When the gas-phase oxidative addition Pt(CH3)2 + SiHCl3 → PtH(SiCl3)(CH3)2 is calculated with ωB97X-D3(BJ), the Pt Hirshfeld charge (first reactant) is 0.17 e, the bond distance d(Si–H) (reactant 2, reacting bond) is 1.47 angstrom, the Mayer bond order in reactant 2 of the Si–H bond involved in the reaction is 0.94 and the Hirshfeld (stockholder) charge of silicon in the second reactant is 0.35 e.